Simulation summary

formula & symmetry & method & remark & result \\
\hline
MgSnN₂ & P3m1, No. 156 & TASK & doubtful & hole effective mass (harmonic mean over directions) 0.474 m_e \\
CuAl2AsSe2 & I-4m2 & r2SCAN meta-GGA & - & lowest zone-center optical phonon frequency (negative if imaginary) 55.57 cm-1; lattice thermal conductivity perpendicular to the c axis at 300 K 10.55 W/(m·K) \\